formula, symmetry, system, functional, result
Cu2CdCl4, P-42m, -, PET-OMAD-S (machine-learned potential), formation energy -0.68 eV per atom
monoclinic Zr2TiSSe5, "Cm, no. 8", pressurized to 2 GPa, r2SCAN+D3(BJ)-ATM, volume 22.8 Å³ per atom